| formula | space group | case | method | remark | result |
|---|---|---|---|---|---|
| hydrogenated amorphous SiCN with 39 atomic percent hydrogen (simulated as Si<sub>36</sub>N<sub>22</sub>C<sub>28</sub>H<sub>54</sub>) | - | reaction Si-N + NH3 → Si-NH2 + H-N of one molecule with one Si-N bond, at one representative 1.72 Å Si–N bond, attacked Si coordinated by 3 N and 1 C, leaving N by 1 H and 2 Si at 118° and 128° to that bond | r2SCAN+rVV10 | this method missed its lab check on reaction energies; the glass is a bond-switching model; other bonds change too | reaction energy (from the free gas and the empty glass, negative if favourable) 0.72 eV |
| Cu | Fm-3m | free-standing 0.51 nm thick (110) film, 4 atomic layers, 300 K, current along [1-10] | PBEsol on rescaled r2SCAN geometries | not checked against measurements | ballistic conductance per width (Fermi level shifted by -0.2 eV) 8.44 G₀/nm; ballistic conductance per width (Fermi level shifted by -0.1 eV) 8.75 G₀/nm; ballistic conductance per width (Fermi level shifted by +0.1 eV) 9.23 G₀/nm; ballistic conductance per width (Fermi level shifted by +0.2 eV) 9.48 G₀/nm |
| clean (110) surface of GaAs | - | reaction AsH3(g) → AsH2* + H* (dissociative adsorption; AsH2 goes to the Ga atom and H to the As atom) at two top atoms that surface each other across a trough (bare Ga and bare As), surface cell area 1.35 nm² | HSE06-D3(BJ)//r2SCAN+rVV10 | not checked against measurements | adsorption energy before reaction (negative if bound) -0.84 eV; reaction energy (from the separated reactants to the product) -0.61 eV |
| a free-standing (100) film of 10 cation layers cut from α-PbO2-type (Pbcn) SnO2 | - | indexed on a 4.7 × 5.7 × 5.2 Å cell, bare | LDA on r2SCAN+rVV10 geometries | not checked against measurements | surface energy (mean of both faces) 1.95 J/m2; energy relative to the bulk rutile (P42/mnm) phase 400.7 meV per cation; energy of the crystal that it was cut from relative to the bulk rutile (P42/mnm) phase 36.8 meV per cation; magnitude of the difference between its faces' vacuum levels 0.00 eV |